Calculated properties

Formula, Symmetry, Case, Method, Calculated band gap [eV]
ordered Ge0.875Si0.125, No. 156, -1.5% uniaxial strain along [11-20], r2SCAN0, 1.50